First-principles data

We ran rev-vdW-DF2 on adsorbed cyclo[CH2CH2CH2CH2CH2CH2CHCH] on θ-phase CuAl2(101) with Al/Cu termination (remark: this method missed its lab check) and found that its binding energy to the surface (negative if bound) is -0.70 eV and its formation energy relative to CH4(g) and H2(g) is 6.16 eV.
When atomic F adsorbed on Si-terminated PtSi(011) (axes b < a < c) precovered with 5.7 F per nm² (1.58 nm² cell) is calculated with RPBE//rev-vdW-DF2 (remark: the same calculation in rev-vdW-DF2 missed its lab check on clean surfaces; the surface itself rearranges; the layer rearranges into a lower form than its reference), the binding energy to the surface (negative if bound) is -4.17 eV and the adsorption energy relative to that on the clean surface (positive = destabilized) is 1.13 eV.
We ran RPBE-D3//r²SCAN+rVV10 on Mo(CO)6 on amorphous HfO2 (6.7 F per nm²) (intact molecule, surface coverage 0.84 nm^-2) (remark: not checked against measurements; one small patch, and a learned potential made the glass; the surface is metastable, as it has a lower form) and found that its ΔE_ads (negative means binding) is -0.64 eV.
We ran r²SCAN+rVV10//rev-vdW-DF2 on HCl adsorbed on Mo(321) with an Cl precoverage of 7.2 nm⁻² (in-plane cell area 1.11 nm²) (remark: the same calculation in rev-vdW-DF2 missed its lab check on clean surfaces) and found that its binding energy to the surface (negative if bound) is -0.27 eV.
When Si3H8 adsorbed on Si-terminated IrSi(011) (axes b < a < c) precovered with 2.5 CH2CHCH2 per nm² (in-plane cell area 1.57 nm²) is calculated with RPBE//rev-vdW-DF2 (remark: the same calculation in rev-vdW-DF2 missed its lab check on clean surfaces; it may split as it lands), the binding energy to the surface (negative if bound) is 0.34 eV.
We ran ωB97M-V//r²SCAN+rVV10 on BCl3 adsorbed on 4H-SiC(000-1) with monolayer H termination of the top C atoms (intact molecule, surface coverage 1.02 nm^-2) (remark: not checked against measurements) and found that its ΔE_ads (negative means binding) is -0.40 eV.
We ran RPBE//rev-vdW-DF2 on adsorbed SiF4 on Si–Ti-terminated C54-TiSi2(131) (lattice constants ordered a < b < c) (remark: the same calculation in rev-vdW-DF2 missed its lab check) and found that its binding energy to the surface (negative if bound) is -0.04 eV and its formation energy referenced to gas-phase HF, SiH4 and H2 is -4.67 eV.
We ran r²SCAN+rVV10 on SiH3(NiPr2) on α-cristobalite SiO2 (101) with 4.9 F per square nanometre (intact molecule, surface coverage 0.61 nm^-2) (remark: not checked against measurements) and found that its ΔE_ads (negative means binding) is -0.48 eV.
When Mo(CO)6 adsorbed on Si-terminated tetragonal MoSi2(112) precovered with 8.5 CO per nm² (1.65 nm² cell) is calculated with r²SCAN+rVV10//rev-vdW-DF2 (remark: the same calculation in rev-vdW-DF2 missed its lab check on clean surfaces; the surface itself rearranges; the layer rearranges into a lower form than its reference; an adsorbed state may be short-lived; may include a further rebuilding of the surface; the layer is metastable), the binding energy to the surface (negative if bound) is -0.25 eV and the adsorption energy relative to that on the clean surface (positive = destabilized) is 0.38 eV.
We ran ωB97M-V//r²SCAN+rVV10 on CoCp2 adsorbed on bare bixbyite Y2O3(111) (coverage 0.52 per nm², intact) (remark: not checked against measurements; partly dissociated, with a bond stretched by over 18%) and found that its ΔE_ads (negative means binding) is -1.47 eV.
When CoF2 on the Co/Si-terminated (110) surface of CoSi2 is calculated with RPBE//rev-vdW-DF2 (remark: the same calculation in rev-vdW-DF2 missed its lab check; some starts fell apart, so it may be short-lived), the binding energy to the surface (negative if bound) is -1.76 eV and the formation energy with Co(s), HF(g) and H2(g) as reference states is 0.12 eV.
We ran r²SCAN+rVV10 on MeOH adsorbed on hydroxylated α-Al2O3(1-102), with 4.1 terminal OH and 4.1 bridging OH per nm² (intact molecule, surface coverage 0.82 nm^-2) (remark: not checked against measurements) and found that its ΔE_ads (negative means binding) is -1.86 eV.
We ran RPBE//rev-vdW-DF2 on BH3/Rh(100) (remark: the same calculation in rev-vdW-DF2 missed its lab check) and found that its binding energy to the surface (negative if bound) is -2.22 eV.
We ran RPBE//rev-vdW-DF2 on CoH(PF3)4(ads) on (Co,Si)-terminated CoSi(100) (Si precoverage = 14.1 atoms/nm²) (in-plane cell area 1.56 nm²) (remark: the same calculation in rev-vdW-DF2 missed its lab check on clean surfaces) and found that its binding energy to the surface (negative if bound) is 0.28 eV and its adsorption energy relative to that on the clean surface (positive = destabilized) is -0.30 eV.
We ran rev-vdW-DF2 on Al(CH3)2Cl adsorbed on Al-terminated Al3Ti(110) precovered with 6.4 I per nm² (1.4 nm² cell) (remark: this method missed its lab check on clean surfaces; the surface itself rearranges; the layer rearranges into a lower form than its reference; an adsorbed state may be short-lived) and found that its binding energy to the surface (negative if bound) is -0.52 eV.
When the Ir(acetylacetonate)3 adsorbate on the Ir(100) slab (acac: acetylacetonate) is calculated with r²SCAN+rVV10//rev-vdW-DF2 (remark: the same calculation in rev-vdW-DF2 missed its lab check), the binding energy to the surface (negative if bound) is -3.92 eV and the formation energy taking Ir(s), CH4(g), H2O(g) and H2(g) as the reference states is 15.40 eV.
When dicobalt hexacarbonyl tert-butylacetylene adsorbed on bare Cu2O(111) (coverage 0.81 per nm², intact) is calculated with RPBE-D3//r²SCAN+rVV10 (remark: not checked against measurements; partly dissociated, with a bond stretched by over 18%; the surface is metastable, as it has a lower form; a bond of the surface opens), the ΔE_ads (negative means binding) is -1.27 eV.
We ran optB88-vdW//rev-vdW-DF2 on CH3CH(CH3)OH on Cp-precovered Ru(0001) (1.9 Cp/nm²) (in-plane cell area 1.59 nm²) (remark: the same calculation in rev-vdW-DF2 missed its lab check on clean surfaces) and found that its binding energy to the surface (negative if bound) is -0.80 eV.
We ran rev-vdW-DF2 on Mo(CO)6 adsorption on the pristine TiN(111) slab with Ti termination (intact molecule, surface coverage 1.08 nm^-2) (remark: the same calculation in r2SCAN+rVV10 missed its lab check) and found that its ΔE_ads (negative means binding) is -9.69 eV.
We ran RPBE-D3//r²SCAN+rVV10 on InMe3 adsorbed on bare Si(111), with adatoms and rest atoms (2×2) (coverage 0.65 per nm², intact) (remark: the same calculation in r2SCAN+rVV10 missed its lab check; at best metastable, as a reacted form is lower in r2SCAN+rVV10) and found that its ΔE_ads (negative means binding) is -0.84 eV.
When SiH3(NMe2) adsorbed on Ge(110), with one H on each top Ge atom (intact molecule, surface coverage 0.74 nm^-2) is calculated with RPBE-D3//r²SCAN+rVV10 (remark: not checked against measurements), the ΔE_ads (negative means binding) is -0.35 eV.
We ran optB88-vdW//rev-vdW-DF2 on SiH3N(CH3)2 on the Si-terminated tetragonal WSi2(112) surface at an initial O coverage of 12.9 atoms/nm² (in-plane cell area 1.24 nm²) (remark: the same calculation in rev-vdW-DF2 missed its lab check on clean surfaces; the surface itself rearranges; may include a further rebuilding of the surface) and found that its binding energy to the surface (negative if bound) is -1.63 eV and its adsorption energy relative to that on the clean surface (positive = destabilized) is -0.30 eV.
We ran optB88-vdW//rev-vdW-DF2 on Ni(dmap)2 adsorbed on Ni/Si-terminated NiSi(111) precovered with 10.4 O per nm² (1.54 nm² cell, dmap: 1-dimethylamino-2-propoxide) (remark: the same calculation in rev-vdW-DF2 missed its lab check on clean surfaces; the surface itself rearranges; the layer rearranges into a lower form than its reference; an adsorbed state may be short-lived; the layer has a lower arrangement that the search missed; may include a further rebuilding of the surface) and found that its binding energy to the surface (negative if bound) is -3.66 eV.
When octafluorocyclobutane adsorbed on bare InP(110) (intact molecule, surface coverage 0.68 nm^-2) is calculated with r²SCAN+rVV10 (remark: this method missed its lab check), the ΔE_ads (negative means binding) is -0.47 eV.